ZrSi2 (No. 70), neutral N interstitial (N_{i}), Si-rich case, periodic cell with 36 atoms / r2SCAN / formation energy E_f -0.04 eV
Zr2WMoS8 (No. 156), neutral S monovacancy (VS) (site 4 of 8), relative to the pure elements, supercell of 36 atoms / PET-OMat-S (machine-learned potential) (remark: doubtful: it includes the strain energy of another functional's geometry) / formation energy E_f 3.39 eV